[PBEsol+SOC] rubidium nickel tribromide (space group #194) (remark: not the ground state): calculated band gap = 0.61 eV
[HSE06] Zr6C5O (space group C2/m): calculated band gap = 0.00 eV
[HSE03] Y3RuAl3Sn2 (space group P-62m), (10-10) surface, 12.4 Å film: calculated band gap = 0.00 eV
[HSE06] (101̄0) WV₂ surface (space group #164), 14.7 Å slab: calculated band gap = 0.00 eV
[HSE06] Cu4Tl3InTe8 (space group C2): calculated band gap = 0.17 eV
[PBEsol] (100) Au₂Pd₅Sb surface (space group #139), 8.2 Å slab: calculated band gap = 0.00 eV
[HSE06] (100) Zn₂AgMg surface (space group #119), 8.2 Å slab: calculated band gap = 0.00 eV
[MS-PBEl] (100) TaSr₂RbO₅ surface (space group #71), 8.0 Å slab: calculated band gap = 2.57 eV
[SOGGA] Mn₃Hf₂Ge (space group #194): calculated band gap = 0.00 eV
[HISS] LiH2N (space group C2/c): calculated band gap = 4.86 eV
[HSE06] Hf2PdSi2 (space group Immm), (100) surface, 7.6 Å film: calculated band gap = 0.00 eV
[HISS+SOC] TlAuBr₄ (space group #12), sheet, layer count 4: calculated band gap = 1.88 eV